Calculated properties

- YbAuZn [Pnma]: r²SCAN 5d orbital population per Yb atom (occupied states) 2.2, mean energy of the filled ytterbium 5d states measured from the Fermi level -3.22 eV, 4f orbital population per Yb atom (occupied states) 13.7, mean energy of the filled ytterbium 4f states measured from the Fermi level -0.39 eV, 5d orbital population per Au atom (occupied states) 9.6, mean energy of the filled gold 5d states measured from the Fermi level -5.12 eV
- La2AgZn3Ga4 [P-4m2, no. 115]: r²SCAN 3d orbital population per Zn atom (occupied states) 9.9, mean energy of the filled zinc 3d states measured from the Fermi level -7.49 eV, 4s orbital population per Ga atom (occupied states) 1.3, mean energy of the filled gallium 4s states measured from the Fermi level -6.35 eV, 4p orbital population per Ga atom (occupied states) 2.6, mean energy of the filled gallium 4p states measured from the Fermi level -2.52 eV
- Hf5Ge2Si2 [Cmce]: r²SCAN 3p orbital population per Si atom (occupied states) 2.9, mean energy of the filled silicon 3p states measured from the Fermi level -3.46 eV
- BaLa2Ni4Ga2 [C2/m]: r²SCAN 5p orbital population per Ba atom (occupied states) 5.9, mean energy of the filled barium 5p states measured from the Fermi level -13.74 eV, 5d orbital population per La atom (occupied states) 2.3, mean energy of the filled lanthanum 5d states measured from the Fermi level -2.02 eV, 4f orbital population per La atom (occupied states) 0.2, mean energy of the filled lanthanum 4f states measured from the Fermi level -1.51 eV
- Y8AgGe5 [I-4, no. 82]: r²SCAN 4d orbital population per Y atom (occupied states) 2.0, mean energy of the filled yttrium 4d states measured from the Fermi level -2.02 eV, 4d orbital population per Ag atom (occupied states) 9.7, mean energy of the filled silver 4d states measured from the Fermi level -5.40 eV, 4s orbital population per Ge atom (occupied states) 1.4, mean energy of the filled germanium 4s states measured from the Fermi level -8.25 eV
- Co3(BO3)(PO4) [Cm]: r2SCAN+U 3d orbital population per Co atom (occupied states) 7.2, DOS-weighted average of E − E_VBM over occupied Co 3d states -2.51 eV, 2p orbital population per B atom (occupied states) 1.0, DOS-weighted average of E − E_VBM over occupied B 2p states -5.24 eV, 3p orbital population per P atom (occupied states) 1.0, DOS-weighted average of E − E_VBM over occupied P 3p states -5.85 eV
- Cu(IO3)2·2H2O [P2_1/c, no. 14]: r2SCAN+rVV10 3d orbital population per Cu atom (occupied states) 9.2, DOS-weighted average of E − E_VBM over occupied Cu 3d states -1.91 eV, 1s orbital population per H atom (occupied states) 0.4, DOS-weighted average of E − E_VBM over occupied H 1s states -7.85 eV, 5p orbital population per I atom (occupied states) 2.2, DOS-weighted average of E − E_VBM over occupied I 5p states -5.60 eV
- TiNbGe2As2 [P4mm, no. 99]: r²SCAN 3d orbital population per Ti atom (occupied states) 3.0, mean energy of the filled titanium 3d states measured from the Fermi level -1.95 eV, 4d orbital population per Nb atom (occupied states) 4.3, mean energy of the filled niobium 4d states measured from the Fermi level -2.78 eV, 4s orbital population per Ge atom (occupied states) 1.3, mean energy of the filled germanium 4s states measured from the Fermi level -9.20 eV
- Ra3PbO4 [C2/m, no. 12]: r²SCAN 6s orbital population per Pb atom (occupied states) 1.7, DOS-weighted average of E − E_VBM over occupied Pb 6s states -6.46 eV, 6p orbital population per Pb atom (occupied states) 1.4, DOS-weighted average of E − E_VBM over occupied Pb 6p states -2.40 eV, 2p orbital population per O atom (occupied states) 5.3, DOS-weighted average of E − E_VBM over occupied O 2p states -1.67 eV
- AgTa4S8 [P63/mmc]: r²SCAN 4d orbital population per Ag atom (occupied states) 9.8, mean energy of the filled silver 4d states measured from the Fermi level -3.84 eV, 5d orbital population per Ta atom (occupied states) 3.9, 3p orbital population per S atom (occupied states) 4.5, mean energy of the filled sulfur 3p states measured from the Fermi level -3.64 eV
- Fe2CoPt8 [C2/m, no. 12]: r²SCAN 3d orbital population per Fe atom (occupied states) 6.4, mean energy of the filled iron 3d states measured from the Fermi level -3.85 eV, 3d orbital population per Co atom (occupied states) 7.6, mean energy of the filled cobalt 3d states measured from the Fermi level -2.69 eV, 5d orbital population per Pt atom (occupied states) 9.0, mean energy of the filled platinum 5d states measured from the Fermi level -3.58 eV
- KInCl2 [P4/mmm]: r2SCAN+rVV10 3p orbital population per K atom (occupied states) 6.0, DOS-weighted average of E − E_VBM over occupied K 3p states -13.81 eV, 5s orbital population per In atom (occupied states) 1.9, DOS-weighted average of E − E_VBM over occupied In 5s states -3.08 eV, 5p orbital population per In atom (occupied states) 0.8, 3p orbital population per Cl atom (occupied states) 5.6